First-principles data

| Compound | Symmetry | Theory | Remark | K/G | Longitudinal acoustic velocity [km/s] | Sound velocity vT (shear mode) [km/s] | Average acoustic velocity [km/s] | Debye temperature θD [K] | Lower limit of lattice thermal conductivity [W/m·K] |
|---|---|---|---|---|---|---|---|---|---|
| Zn₅Cu₂Pd | I4/mmm | r²SCAN | metallic, and in good metals electrons carry most of the heat | 3.79 | 4.50 | 1.99 | 2.25 | 283 | 0.85 |
| Al₄Pt₂Ti | R-3m | r²SCAN | metallic, and in good metals electrons carry most of the heat | 2.48 | 5.40 | 2.76 | 3.10 | 367 | 0.97 |